1. amorphous Ga-Zn oxide (Ga:Zn = 2:1), Ga atom (bonded to 4 O; 3.07 Å from the defect) at an O vacancy (charge 0; the missing O was bonded to 2 Ga and 1 Zn; nearest metals Ga at 1.4 Å, Ga at 1.5 Å, Zn at 2.1 Å, Zn at 3.1 Å and Ga at 3.1 Å): r2SCAN (remark: such values missed their lab check; a learned potential made the glass) quadrupole coupling C_Q of ⁷¹Ga -11.3 MHz, field-gradient asymmetry η 0.66
2. amorphous In-Ga-O with In:Ga = 1:5, Ga atom (bonded to 5 O; 3.36 Å from the defect) at interstitial H (charge -1; as H on metal; nearest metals Ga at 1.5 Å, Ga at 2.2 Å, Ga at 2.6 Å, Ga at 3.2 Å and Ga at 3.3 Å): r2SCAN (remark: such values missed their lab check; a learned potential made the glass; usually not the lowest form at this charge) quadrupole coupling C_Q of ⁷¹Ga 18.1 MHz, field-gradient asymmetry η 0.06
3. amorphous Ga-Zn-O with Ga:Zn = 5:1, Ga atom (bonded to 5 O; 3.89 Å from the defect) at an O vacancy (charge 0; the missing O was bonded to 2 Ga and 1 Zn; nearest metals Ga at 1.6 Å, Ga at 1.7 Å, Zn at 2.6 Å, Ga at 3.0 Å and Ga at 3.3 Å): HSE06 on r²SCAN geometries (remark: such values missed their lab check; a learned potential made the glass) quadrupole coupling C_Q of ⁷¹Ga -5.9 MHz
4. amorphous phase of In-Ga-Zn-O with 1:4:1 cation stoichiometry, Ga atom (bonded to 4 O at 1.83 to 1.91 Å) (the highest in coupling of 3 such), defect-free, melt-quenched sample 8: LAK on r²SCAN geometries (remark: such values missed their lab check; a learned potential made the glass) quadrupole coupling C_Q of ⁷¹Ga 12.0 MHz
5. amorphous phase of In-Ga-Zn-O with 3:2:1 cation stoichiometry, Ga atom (bonded to 5 O; to 6 O without the defect; 3.80 Å from the defect) at an O vacancy (charge +2; the missing O was bonded to 1 In, 2 Ga and 1 Zn; nearest metals Zn at 2.4 Å, Ga at 2.5 Å, In at 2.8 Å, Ga at 2.9 Å and Ga at 3.5 Å): LAK on r²SCAN geometries (remark: such values missed their lab check; a learned potential made the glass) quadrupole coupling C_Q of ⁷¹Ga -19.2 MHz
6. amorphous In-Ga-O with In:Ga = 1:2, Ga atom (bonded to 5 O; to 4 O without the defect; 3.81 Å from the defect) at interstitial H (charge +1; as a hydroxyl; nearest metals Ga at 2.5 Å, Ga at 2.6 Å, Ga at 2.8 Å, Ga at 2.9 Å and In at 3.1 Å): HSE06 on r²SCAN geometries (remark: such values missed their lab check; a learned potential made the glass; includes a lasting rearrangement of the glass) quadrupole coupling C_Q of ⁷¹Ga -17.4 MHz
7. amorphous Ga2O3, Ga atom (bonded to 5 O; 2.64 Å from the defect) (the lower in coupling of 2 such) at an O vacancy holding two H (charge +2; as one H on metal and a hydroxyl; the missing O was bonded to 3 Ga; nearest metals Ga at 1.7 Å, Ga at 2.1 Å, Ga at 2.9 Å, Ga at 3.3 Å and Ga at 3.4 Å): HSE06 on r²SCAN geometries (remark: such values missed their lab check; a learned potential made the glass) quadrupole coupling C_Q of ⁷¹Ga -24.7 MHz
8. amorphous In-Ga-O with In:Ga = 1:1, Ga atom (bonded to 4 O at 1.81 to 1.90 Å), defect-free, melt-quenched sample 5: LAK on r²SCAN geometries (remark: such values missed their lab check; a learned potential made the glass; the sign means little, as η is near 1) quadrupole coupling C_Q of ⁷¹Ga -13.4 MHz
9. amorphous Ga-Zn-O with Ga:Zn = 1:1, Ga atom (bonded to 4 O; 3.84 Å from the defect) at an O vacancy holding one H (charge +1; as H on metal; the missing O was bonded to 1 Ga and 2 Zn; nearest metals Ga at 1.7 Å, Zn at 2.0 Å, Zn at 2.2 Å, Zn at 2.9 Å and Zn at 3.8 Å): r2SCAN (remark: such values missed their lab check; a learned potential made the glass) quadrupole coupling C_Q of ⁷¹Ga -14.0 MHz, field-gradient asymmetry η 0.79
10. amorphous phase of In-Ga-Zn-O with 1:3:6 cation stoichiometry, Ga atom (bonded to 4 O at 1.82 to 1.87 Å) (the lower in coupling of 2 such), defect-free, melt-quenched sample 8: LAK on r²SCAN geometries (remark: such values missed their lab check; a learned potential made the glass) quadrupole coupling C_Q of ⁷¹Ga 10.2 MHz
11. amorphous In-Ga-Zn oxide (In:Ga:Zn = 2:3:1), Ga atom (bonded to 5 O; 3.92 Å from the defect) at an O vacancy (charge 0; the missing O was bonded to 1 In and 2 Ga; nearest metals Ga at 1.5 Å, In at 1.9 Å, Ga at 2.4 Å, Ga at 3.3 Å and Ga at 3.7 Å): LAK on r²SCAN geometries (remark: such values missed their lab check; a learned potential made the glass) quadrupole coupling C_Q of ⁷¹Ga -36.4 MHz
12. amorphous phase of In-Ga-Zn-O with 1:2:1 cation stoichiometry, Ga atom (bonded to 4 O; 2.46 Å from the defect) at interstitial H (charge +1; as a hydroxyl; nearest metals Ga at 2.4 Å, Ga at 2.5 Å, In at 2.6 Å, Ga at 2.7 Å and In at 3.0 Å): r2SCAN (remark: such values missed their lab check; a learned potential made the glass) quadrupole coupling C_Q of ⁷¹Ga 15.4 MHz, field-gradient asymmetry η 0.58